Simulation summary

| crystal | system | theory | remark | net Bader charge on the adsorbate's original atoms [e] |
|---|---|---|---|---|
| B2H6 on clean Ti(0001) | coverage 0.84 per nm², reacted: split into BH2 (on Ti), BH3 (on Ti) and H (on Ti), 3 B-H bonds opened | r²SCAN+rVV10 | the slab's magnetism is unchecked; the slab's magnetism is probably much exaggerated; some Bader basins are ill defined | -2.76 |